Al1 Sb1, Zn_Al, defect charge -1, conc. 1E20 cm-3, temp. 300 K, relaxation-time approx., w/o free-carrier scattering
functional: PBEsol (partly with r²SCAN force constants) + T-matrix and Boltzmann transport
remark: the same calculation in r2SCAN missed its lab check on dopants that give free carriers; the defect's scattering is probably a little low
upper cutoff frequency for 50% of the cumulative phonon thermal conductivity: 1.1 THz
phonon mean free path ℓ at which the normalised accumulated κ is 50%: 500 nm